First-principles data

Calculations on tricarbonyl(2,3-dimethylbutadiene)ruthenium adsorbed on a full inhibitor layer of trimethoxy(propyl)silane (bound by Si(nPr)(OMe)3 + H* → SiC5H13O2* + CH4O; 2.8 per nm²), less one molecule per cell, on amorphous SiO2 surface bearing 4.1 OH groups per nm² (supercell area of 1.45 nm²) with r²SCAN+rVV10 (remark: one patch of a glass that a learned potential made; the slab has a lower form) yield a shortest distance from the molecule's H to the surface's O of 2.32 Å, a height of the precursor's Ru above the undisturbed layer's top heavy atom of 0.3 Å and a net Bader charge of the adsorbed molecule of -0.01 e. Calculations on butanethiol adsorbed on 4H-SiC(0001) with each outermost Si atom capped by a single OH (supercell area of 0.98 nm²) with r²SCAN+rVV10 (remark: on the hexagonally stacked one of this polytype's two terraces) yield a shortest distance from the molecule's H to the surface's O of 2.25 Å, a shortest distance from the molecule's S to the surface's H of 2.65 Å and a net Bader charge of the adsorbed molecule of 0.02 e.